Calculated properties

FeNbF6 (Fm-3m), neutral F vacancy, 32-atom cell; DFT (PBEsol); DOS near EF (about ±0.4 eV): 0.483 states/eV per atom; degree of spin polarisation around EF: -98.62 %; net magnetic moment of the simulation cell (spin only): 11 μ_B; largest on-site spin moment: 3.471 μ_B
HfInIr (#189), neutral antisite Ir on the In sublattice, 27-atom host supercell; hybrid DFT (HSE06); DOS near EF (about ±0.4 eV): 0.371 states/eV per atom
Al₃Ti₂ (#83), Ga incorporated on the Al sublattice (next to 6 Al and 6 Ti), 1/24 substitution; DFT (PBEsol); DOS near EF (about ±0.4 eV): 0.616 states/eV per atom
AuIr₂Ta₂ (#127), neutral vacant Au site, 30-atom host supercell; TASK; DOS near EF (about ±0.4 eV): 0.503 states/eV per atom
BaCd₄Pt₂ (#136), Ag incorporated on the Cd sublattice, 1/16 substitution; HISS; DOS near EF (about ±0.4 eV): 0.277 states/eV per atom
GaMoNbTi (#99); r2SCAN+SOC; DOS near EF (about ±0.4 eV): 0.478 states/eV per atom
CuHfSn (#139); DFT-LDA; DOS near EF (about ±0.4 eV): 0.383 states/eV per atom
La3Cu (Pnma), Lu substituting for La (15-fold site), 1 in 24; DFT (PBEsol); DOS near EF (about ±0.4 eV): 1.296 states/eV per atom